Relaxed structures from a DFT study of MoOCl3 adsorbed on Mo(110) precovered with 14.3 Al per nm²

They can include metastable forms and reference structures, such as a clean host or a free molecule. Learned potentials proposed many of the starting structures, and made any amorphous part.

A slab (Al16Cl3Mo65O, net moment 1.1 μB), relaxed in rev-vdW-DF2 with the first 32 atoms held:
85
Lattice="10.9074 0 0 -3.6358 10.2836 0 0 0 25" pbc="T T F"
Mo 0 0 6
Mo 2.727 0 6
Mo 5.454 0 6
Mo 8.181 0 6
Mo -0.909 2.571 6
Mo 1.818 2.571 6
Mo 4.545 2.571 6
Mo 7.272 2.571 6
Mo -1.818 5.142 6
Mo 0.909 5.142 6
Mo 3.636 5.142 6
Mo 6.363 5.142 6
Mo -2.727 7.713 6
Mo 0 7.713 6
Mo 2.727 7.713 6
Mo 5.454 7.713 6
Mo 0.909 1.285 8.226
Mo 3.636 1.285 8.226
Mo 6.363 1.285 8.226
Mo 9.089 1.285 8.226
Mo 0 3.856 8.226
Mo 2.727 3.856 8.226
Mo 5.454 3.856 8.226
Mo 8.181 3.856 8.226
Mo -0.909 6.427 8.226
Mo 1.818 6.427 8.226
Mo 4.545 6.427 8.226
Mo 7.272 6.427 8.226
Mo -1.818 8.998 8.226
Mo 0.909 8.998 8.226
Mo 3.636 8.998 8.226
Mo 6.363 8.998 8.226
Mo 8.161 0.013 10.449
Mo 3.637 5.141 10.444
Mo 6.364 5.147 10.436
Mo 9.086 5.133 10.444
Mo -2.727 7.723 10.442
Mo 2.71 7.723 10.446
Mo 5.447 7.73 10.433
Mo 0.001 0.006 10.461
Mo 5.443 0.003 10.459
Mo -0.901 2.571 10.463
Mo 1.821 2.569 10.472
Mo 4.546 2.572 10.472
Mo 7.269 2.58 10.457
Mo 0.916 5.132 10.452
Mo -0.012 7.713 10.45
Mo -0.91 10.279 10.486
Mo 9.076 1.291 12.639
Mo -0.933 6.391 12.627
Mo 1.808 6.399 12.627
Mo 4.533 6.469 12.62
Mo 7.259 6.453 12.617
Mo 3.617 9.009 12.639
Mo 6.332 9.01 12.637
Mo 3.621 1.247 12.688
Mo 0.91 1.267 12.732
Mo 6.35 1.299 12.717
Mo 0.016 3.839 12.668
Mo 2.756 3.832 12.712
Mo 5.48 3.908 12.666
Mo 8.198 3.857 12.681
Mo -1.826 8.979 12.726
Mo 0.908 8.967 12.722
Al 4.82 2.514 14.724
Al 3.037 7.494 14.811
Al -0.571 2.248 14.871
Al 2.21 2.282 14.935
Al 7.611 2.287 14.891
Al -1.329 4.831 14.934
Al 1.4 4.861 14.895
Al 6.844 4.989 14.871
Al 4.114 5.067 14.89
Al -2.366 7.333 14.881
Al 0.324 7.256 14.852
Al 5.818 7.467 14.852
Al -3.293 9.924 14.888
Al 4.908 10.019 14.869
Al 2.221 10.097 14.868
Al -0.469 9.853 14.971
O 0.961 10.086 16.178
Mo 3.807 1.541 16.868
Cl 1.848 0.035 17.139
Cl 6.222 2.326 17.071
Cl 3.221 2.922 18.607

A slab (Al16Cl3Mo65O, net moment 2.7 μB), relaxed in rev-vdW-DF2 with the first 32 atoms held:
85
Lattice="10.9074 0 0 -3.6358 10.2836 0 0 0 25" pbc="T T F"
Mo 0 0 6
Mo 2.727 0 6
Mo 5.454 0 6
Mo 8.181 0 6
Mo -0.909 2.571 6
Mo 1.818 2.571 6
Mo 4.545 2.571 6
Mo 7.272 2.571 6
Mo -1.818 5.142 6
Mo 0.909 5.142 6
Mo 3.636 5.142 6
Mo 6.363 5.142 6
Mo -2.727 7.713 6
Mo 0 7.713 6
Mo 2.727 7.713 6
Mo 5.454 7.713 6
Mo 0.909 1.285 8.226
Mo 3.636 1.285 8.226
Mo 6.363 1.285 8.226
Mo 9.089 1.285 8.226
Mo 0 3.856 8.226
Mo 2.727 3.856 8.226
Mo 5.454 3.856 8.226
Mo 8.181 3.856 8.226
Mo -0.909 6.427 8.226
Mo 1.818 6.427 8.226
Mo 4.545 6.427 8.226
Mo 7.272 6.427 8.226
Mo -1.818 8.998 8.226
Mo 0.909 8.998 8.226
Mo 3.636 8.998 8.226
Mo 6.363 8.998 8.226
Mo 8.167 0.008 10.449
Mo 7.276 2.574 10.443
Mo 3.625 5.15 10.446
Mo 6.356 5.134 10.444
Mo 2.707 7.729 10.443
Mo 5.444 7.723 10.438
Mo 8.172 7.702 10.448
Mo 5.44 0.016 10.453
Mo -0.89 2.565 10.465
Mo 1.816 2.567 10.469
Mo 4.551 2.585 10.457
Mo -1.81 5.137 10.452
Mo 0.91 5.138 10.461
Mo -0.019 7.717 10.455
Mo -3.63 10.281 10.469
Mo -0.919 10.282 10.475
Mo 9.097 1.282 12.626
Mo 5.47 3.878 12.645
Mo 4.529 6.449 12.648
Mo 7.229 6.393 12.618
Mo 1.799 6.468 12.622
Mo 3.619 9.021 12.632
Mo 6.392 1.305 12.709
Mo 3.673 1.36 12.663
Mo 0.032 3.838 12.684
Mo 2.741 3.898 12.694
Mo 8.212 3.869 12.662
Mo -0.902 6.397 12.682
Mo -1.873 8.913 12.696
Mo 0.909 9.023 12.71
Mo 6.325 8.994 12.653
Mo 0.931 1.237 12.763
Al -0.703 10.149 14.596
Al 1.363 5.063 14.841
Al 3.086 7.462 14.848
Al 4.854 10.005 14.831
Al -0.553 2.185 14.86
Al 5.026 2.276 14.937
Al 7.742 2.322 14.873
Al 2.183 2.42 14.863
Al 6.828 4.842 14.911
Al 4.115 4.923 14.884
Al -2.443 7.187 14.863
Al 5.811 7.405 14.874
Al 0.315 7.561 14.867
Al 2.134 10.025 14.917
Al -1.327 4.753 14.971
Al -3.329 9.775 15.009
O 5.054 0.875 16.198
Mo 3.2 0.299 17.025
Cl 2.537 2.64 17.209
Cl 0.19 8.2 17.172
Cl -2.844 9.965 17.34

A slab (Al16Cl3Mo65O, net moment 0.8 μB), relaxed in rev-vdW-DF2 with the first 32 atoms held:
85
Lattice="10.9074 0 0 -3.6358 10.2836 0 0 0 25" pbc="T T F"
Mo 0 0 6
Mo 2.727 0 6
Mo 5.454 0 6
Mo 8.181 0 6
Mo -0.909 2.571 6
Mo 1.818 2.571 6
Mo 4.545 2.571 6
Mo 7.272 2.571 6
Mo -1.818 5.142 6
Mo 0.909 5.142 6
Mo 3.636 5.142 6
Mo 6.363 5.142 6
Mo -2.727 7.713 6
Mo 0 7.713 6
Mo 2.727 7.713 6
Mo 5.454 7.713 6
Mo 0.909 1.285 8.226
Mo 3.636 1.285 8.226
Mo 6.363 1.285 8.226
Mo 9.089 1.285 8.226
Mo 0 3.856 8.226
Mo 2.727 3.856 8.226
Mo 5.454 3.856 8.226
Mo 8.181 3.856 8.226
Mo -0.909 6.427 8.226
Mo 1.818 6.427 8.226
Mo 4.545 6.427 8.226
Mo 7.272 6.427 8.226
Mo -1.818 8.998 8.226
Mo 0.909 8.998 8.226
Mo 3.636 8.998 8.226
Mo 6.363 8.998 8.226
Mo 4.539 2.574 10.446
Mo 0.902 5.145 10.436
Mo 3.627 5.143 10.434
Mo 6.36 5.133 10.444
Mo 9.086 5.131 10.447
Mo -0.008 7.732 10.449
Mo 5.448 7.713 10.441
Mo 8.169 7.724 10.446
Mo 2.726 0.003 10.472
Mo 5.444 0.005 10.457
Mo 8.183 0.002 10.464
Mo 1.814 2.576 10.465
Mo 7.285 2.569 10.463
Mo 9.996 2.568 10.475
Mo 2.724 7.731 10.451
Mo 7.27 10.282 10.481
Mo 6.338 1.285 12.608
Mo -0.939 6.443 12.586
Mo 1.797 6.444 12.618
Mo 4.511 6.412 12.64
Mo 7.246 6.395 12.617
Mo 0.918 1.297 12.678
Mo 3.618 1.308 12.688
Mo 5.454 3.846 12.651
Mo 8.209 3.827 12.715
Mo 0.024 3.889 12.691
Mo 2.725 3.865 12.664
Mo -1.798 8.988 12.724
Mo 0.922 9.012 12.715
Mo 3.639 9.002 12.667
Mo 6.341 8.966 12.693
Mo 9.107 1.244 12.757
Al 7.578 2.14 14.839
Al -0.537 2.443 14.816
Al -2.493 7.383 14.821
Al 0.257 7.409 14.8
Al 3.013 7.422 14.842
Al -3.221 9.983 14.755
Al 4.924 2.284 14.879
Al 2.184 2.418 14.922
Al 6.834 4.816 14.882
Al 4.09 4.868 14.912
Al -1.33 5.043 14.853
Al 1.389 4.993 14.897
Al 5.729 7.33 14.85
Al -0.451 10.115 14.92
Al 2.381 10.076 14.904
Al 5.124 9.98 15.175
O 6.672 10.236 16.242
Mo 0.8 1.392 16.822
Cl 9.727 2.839 17.093
Cl -1 9.973 17.146
Cl 1.91 2.684 18.384

A slab (Al16Cl3Mo65O, net moment 1.9 μB), relaxed in rev-vdW-DF2 with the first 32 atoms held:
85
Lattice="10.9074 0 0 -3.6358 10.2836 0 0 0 25" pbc="T T F"
Mo 0 0 6
Mo 2.727 0 6
Mo 5.454 0 6
Mo 8.181 0 6
Mo -0.909 2.571 6
Mo 1.818 2.571 6
Mo 4.545 2.571 6
Mo 7.272 2.571 6
Mo -1.818 5.142 6
Mo 0.909 5.142 6
Mo 3.636 5.142 6
Mo 6.363 5.142 6
Mo -2.727 7.713 6
Mo 0 7.713 6
Mo 2.727 7.713 6
Mo 5.454 7.713 6
Mo 0.909 1.285 8.226
Mo 3.636 1.285 8.226
Mo 6.363 1.285 8.226
Mo 9.089 1.285 8.226
Mo 0 3.856 8.226
Mo 2.727 3.856 8.226
Mo 5.454 3.856 8.226
Mo 8.181 3.856 8.226
Mo -0.909 6.427 8.226
Mo 1.818 6.427 8.226
Mo 4.545 6.427 8.226
Mo 7.272 6.427 8.226
Mo -1.818 8.998 8.226
Mo 0.909 8.998 8.226
Mo 3.636 8.998 8.226
Mo 6.363 8.998 8.226
Mo 2.713 0.004 10.446
Mo 8.176 0.001 10.44
Mo 1.805 2.582 10.441
Mo 4.531 2.588 10.433
Mo 7.261 2.563 10.439
Mo 0.913 5.154 10.445
Mo 1.812 10.282 10.435
Mo 0.005 0.005 10.456
Mo 9.982 2.566 10.451
Mo 6.37 5.148 10.475
Mo 9.084 5.141 10.466
Mo 3.625 5.16 10.47
Mo 0.011 7.717 10.462
Mo 2.728 7.717 10.465
Mo 5.466 7.7 10.468
Mo 8.175 7.711 10.469
Mo 3.623 1.334 12.619
Mo 6.317 1.254 12.617
Mo -0.011 3.825 12.642
Mo 2.691 3.892 12.631
Mo 5.415 3.85 12.65
Mo -0.855 6.452 12.634
Mo 6.361 8.998 12.627
Mo 0.899 1.276 12.679
Mo 9.081 1.262 12.668
Mo 8.115 3.791 12.679
Mo 4.587 6.432 12.7
Mo -1.795 9.008 12.688
Mo 0.893 9.023 12.671
Mo 3.648 9.006 12.655
Mo 1.831 6.45 12.764
Mo 7.333 6.412 12.786
Al -1.569 4.887 14.6
Al 7.549 2.16 14.846
Al 2.21 2.414 14.84
Al 3.874 4.826 14.849
Al -0.505 10.191 14.822
Al -0.556 2.308 14.889
Al 4.903 2.275 14.888
Al 6.621 4.757 14.921
Al 1.06 4.904 14.866
Al 6.031 7.526 14.909
Al -3.252 9.98 14.86
Al 2.231 9.994 14.901
Al 4.957 9.968 14.9
Al -2.112 7.546 14.992
Al 3.319 7.512 14.968
Al 0.618 7.614 15.006
O -0.745 7.407 16.223
Mo -0.656 5.407 16.886
Cl 7.772 5.274 17.148
Cl -0.672 2.868 17.173
Cl 1.558 5.703 17.665

A slab (Al16Cl3Mo65O), relaxed in rev-vdW-DF2 with the first 32 atoms held:
85
Lattice="10.9074 0 0 -3.6358 10.2836 0 0 0 25" pbc="T T F"
Mo 0 0 6
Mo 2.727 0 6
Mo 5.454 0 6
Mo 8.181 0 6
Mo -0.909 2.571 6
Mo 1.818 2.571 6
Mo 4.545 2.571 6
Mo 7.272 2.571 6
Mo -1.818 5.142 6
Mo 0.909 5.142 6
Mo 3.636 5.142 6
Mo 6.363 5.142 6
Mo -2.727 7.713 6
Mo 0 7.713 6
Mo 2.727 7.713 6
Mo 5.454 7.713 6
Mo 0.909 1.285 8.226
Mo 3.636 1.285 8.226
Mo 6.363 1.285 8.226
Mo 9.089 1.285 8.226
Mo 0 3.856 8.226
Mo 2.727 3.856 8.226
Mo 5.454 3.856 8.226
Mo 8.181 3.856 8.226
Mo -0.909 6.427 8.226
Mo 1.818 6.427 8.226
Mo 4.545 6.427 8.226
Mo 7.272 6.427 8.226
Mo -1.818 8.998 8.226
Mo 0.909 8.998 8.226
Mo 3.636 8.998 8.226
Mo 6.363 8.998 8.226
Mo 8.171 0 10.439
Mo 10.903 0.004 10.43
Mo 1.812 2.571 10.438
Mo 4.532 2.575 10.449
Mo 7.251 2.589 10.443
Mo 9.979 2.582 10.426
Mo 9.072 5.155 10.442
Mo -2.727 7.718 10.443
Mo -0.902 10.279 10.447
Mo 0.916 5.149 10.451
Mo 3.633 5.142 10.489
Mo 6.352 5.153 10.475
Mo 0.022 7.707 10.47
Mo 2.737 7.703 10.496
Mo 5.454 7.714 10.476
Mo 1.821 10.268 10.456
Mo 0.893 1.287 12.639
Mo 3.626 1.252 12.642
Mo 6.34 1.3 12.594
Mo 9.072 1.309 12.607
Mo -0.04 3.86 12.599
Mo -0.908 6.441 12.609
Mo -1.802 9.012 12.635
Mo 6.373 9.029 12.645
Mo 2.686 3.81 12.665
Mo 5.432 3.847 12.726
Mo 8.153 3.871 12.68
Mo 7.289 6.464 12.704
Mo 0.947 8.962 12.73
Mo 3.674 9.02 12.711
Mo 1.852 6.381 12.789
Mo 4.575 6.416 12.759
Al -0.591 2.33 14.819
Al 7.567 2.319 14.802
Al 3.805 4.791 14.808
Al -1.496 4.929 14.793
Al 6.6 5.015 14.843
Al 2.308 10.183 14.846
Al 2.165 2.15 14.916
Al 4.851 2.267 14.864
Al 1.12 4.625 14.911
Al 0.349 7.234 14.907
Al -2.266 7.526 14.875
Al 3.184 7.593 14.878
Al 5.936 7.654 14.906
Al -0.431 9.891 14.918
Al -3.173 10.058 14.889
Al 5.035 10.17 14.894
O 3.743 5.01 16.591
Mo 4.767 6.521 16.896
Cl 6.736 4.98 17.126
Cl 2.661 7.832 17.132
Cl 5.604 7.701 18.673
